First-principles data

Compound; Symmetry; System; Theory; Remark; Average discharge voltage to a 1.5 V cutoff vs. Li metal (RPA) [V]
CaBi(PO4)Cl2; No. 2; reaction: cathode_Li; the RPA on a reaction (on r²SCAN's orbitals, with some energies from r²SCAN+rVV10); from its rivals; 2.78
Sn2(PO4)Cl; Cmcm; -; the RPA on a reaction (on r²SCAN's orbitals); -; 2.60
manganese aluminum fluoride (MnAlF7); No. 20; reaction: cathode_Li; the RPA on a reaction (on r²SCAN's orbitals, with some energies from r²SCAN+U); from its rivals and with the correction of another form of a product; 3.54
CaBiSiO4Cl; No. 13; reaction: cathode_Li; the RPA on a reaction (on r²SCAN's orbitals, with some energies from r²SCAN+rVV10); from its rivals; 2.37